Computed values

| Crystal | Space group | Case | Functional | Remark | Result |
|---|---|---|---|---|---|
| InN | P63mc | perfect basal screw dislocation, Burgers vector 1/3⟨11-20⟩, line along ⟨11-20⟩, core structure: shuffle set, in the middle of a six-membered ring, dipole array with cores 17 Å apart | r²SCAN | not checked against measurements; the cell has little or no gap, so it may not be converged | E_core (rc = b) 0.524 eV/Å; dislocation line energy (core + elastic) 0.867 eV/Å |
| Au (gold) | Fm-3m, no. 225 | edge dislocation with Burgers vector 1/2⟨110⟩, 1/2⟨110⟩(111) slip system, dislocation line along ⟨112⟩, dipole array with a core–core distance of 26 Å | PBEsol | not checked against measurements; the shear moduli aren't converged; includes a splitting whose width the cell sets | E_core (rc = b) 0.044 eV/Å |
| AlP (aluminum phosphide) | F-43m, no. 216 | Shockley partial of 90° character, Burgers vector 1/6⟨112⟩, line along ⟨110⟩, glide plane (111), core structure: glide set, with the double-period reconstruction, dipole array with cores 19 Å apart | r²SCAN | not checked against measurements | E_core (rc = b, mean of Al and P cores) 0.322 eV/Å; total energy per unit length of dislocation line, E_core + Eel + ESF, Al/P core average 0.690 eV/Å; prelogarithmic energy factor 0.174 eV/Å; volume change per unit dislocation length, Al/P core average 0.1 Å³/Å |
| AlSb (aluminum antimonide) | F-43m, no. 216 | undissociated screw dislocation, 1/2⟨110⟩ dislocation, line along ⟨110⟩, most stable core structure found, dipole array with a core–core distance of 21 Å | r²SCAN | not checked against measurements; a split core, whose energy depends on the cell; the lowest core is split in two, so its energy depends on the cell | E_core (rc = b) 0.310 eV/Å; dislocation line energy (core + elastic) 0.623 eV/Å |
| AlN | P63mc | basal 90° Shockley partial, Burgers vector 1/3⟨1-100⟩, line along ⟨11-20⟩, glide plane (0001), lowest core structure found, dipole array with cores 14 Å apart | r²SCAN | not checked against measurements; a split core, whose energy depends on the cell | E_core (rc = b, mean of Al and N cores) 0.886 eV/Å; total energy per unit length of dislocation line, E_core + Eel + ESF, Al/N core average 1.575 eV/Å |
| ZnS (zinc sulfide) | F-43m, no. 216 | full 60° dislocation, b = 1/2⟨110⟩, line direction ⟨110⟩, slip plane (111), lowest-energy core found, periodic dislocation dipole, core separation 18 Å | r²SCAN | not checked against measurements; a split core, whose energy depends on the cell; depends a little on where the elastic correction puts the line | E_core (rc = b, mean of S and Zn cores) 0.469 eV/Å |
| BAs (boron arsenide) | F-43m, no. 216 | Shockley partial of 30° character, Burgers vector 1/6⟨112⟩, line along ⟨110⟩, glide plane (111), core structure: shuffle set, without the glide set's core column, dipole array with cores 16 Å apart | r²SCAN | not checked against measurements | E_core (rc = b, mean of As and B cores) 0.823 eV/Å; total energy per unit length of dislocation line, E_core + Eel + ESF, As/B core average 1.307 eV/Å; prelogarithmic energy factor 0.262 eV/Å; volume change per unit dislocation length, As/B core average 3.2 Å³/Å |
| GaP (gallium phosphide) | F-43m, no. 216 | vacancy-type Frank partial dislocation, Burgers vector 1/3⟨111⟩, line along ⟨110⟩, fault plane (111), core structure: 5/7 ring, with every atom fourfold, dipole array with cores 16 Å apart | r²SCAN | not checked against measurements; the cell has little or no gap, so it may not be converged | E_core (rc = b, mean of Ga and P cores) 0.956 eV/Å; total energy per unit length of dislocation line, E_core + Eel + ESF, Ga/P core average 1.237 eV/Å |